Computed values

| Crystal | Space group | Case | Functional | Result |
|---|---|---|---|---|
| BiCsOF4 | Pmma, orthorhombic | - | r²SCAN | computed bandgap 2.2 eV |
| V2ScGe | Cmcm, orthorhombic | - | r²SCAN | calculated density 5.53 g cm⁻³; ΔE vs. competing phases 39 meV/atom; cohesive energy per atom 4.80 eV atom⁻¹; DOS at the Fermi level 0.68 per eV per atom |
| Al2MoSe4 | P-1 | no spin | r2SCAN+rVV10 | volume per atom 23 Å³/atom |
| RuTa | P2/m, monoclinic | - | revTPSS | computed bandgap 0.0 eV |
| AgFeO4Se | P-1, triclinic | - | r2SCAN+U+rVV10 | calculated density 5.48 g cm⁻³; ΔE vs. competing phases 92 meV/atom |
| AlCuLa2O6 | R32, rhombohedral | - | HSE06 | E_form -2.7 eV atom⁻¹ |
| NiAs-type TiAs | - | no spin | r2SCAN+rVV10 | E_form -1.1 eV atom⁻¹ |
| InSe | C2/m, monoclinic | - | r2SCAN+rVV10 | volume per atom 33 Å³/atom |